Simulation summary

bare molybdenum (110) substrate, band of the C-H stretch of CH bonded to two C and Mo (2 modes per cell) at the reacting site after the step C5H5* → C5H4* + H* (earlier: Cp is adsorbed alone), 1.1 nm² cell by r²SCAN+rVV10 (remark: not checked against measurements; the product may have lower forms) -> infrared intensity (per cell, field normal to the surface) 0.0 km/mol